DFT results

crystal & space group & case & method & density of states within about 0.2 eV of the Fermi energy [states/eV per atom] \\
\hline
monoclinic Co$_2$IrSi$_4$Ti & Pm, #6 & at 8 GPa & DFT (PBEsol) & 0.678 \\